HfTiPdAg [P4mm] by r²SCAN => sizes of spin moments (with spin-orbit coupling, Ti) 0.45 μB
CsYbP2O7 [P21/c] by r²SCAN => sizes of spin moments (with spin-orbit coupling, Yb) 0.87 μB, net spin moment (with spin-orbit coupling) 0.92 μB per formula unit
Fe<sub>5</sub>IrAl<sub>6</sub> [Cmmm] by r²SCAN => sizes of spin moments (with spin-orbit coupling, Ir) 0.16 μB
Ti2PdAu2 [Cmcm] by r²SCAN => sizes of spin moments (with spin-orbit coupling, Ti) 0.74 μB
Sr<sub>2</sub>CuTeS<sub>5</sub> [Cmc2<sub>1</sub>] by r²SCAN => sizes of spin moments (with spin-orbit coupling, Cu) 0.24 μB
RbAmO<sub>2</sub> [P6<sub>3</sub>/mmc] by r²SCAN => sizes of spin moments (with spin-orbit coupling, Am) 5.27 μB, net spin moment (with spin-orbit coupling) 5.83 μB per formula unit
VFe4Pt5 [P4/mmm] by r²SCAN => sizes of spin moments (with spin-orbit coupling, V) 0.00 μB, sizes of spin moments (with spin-orbit coupling, Fe) 3.27 μB, net spin moment (with spin-orbit coupling) 0.00 μB per formula unit
PtCr2O6 [Pnnm] by r²SCAN+U => sizes of spin moments (with spin-orbit coupling, Cr) 1.96 μB, net spin moment (with spin-orbit coupling) 4.01 μB per formula unit